Computed values

Within r2SCAN, Cs2K2Mg4SbP3 (I4mm) is found to have a hole conductivity effective mass (directional harmonic mean) of 0.710 mₑ.
ordered Sr0.5Ca0.5Fe2Ge2 (Cmmm, No. 65) was studied in PBEsol, where its bulk modulus K equals 99 GPa.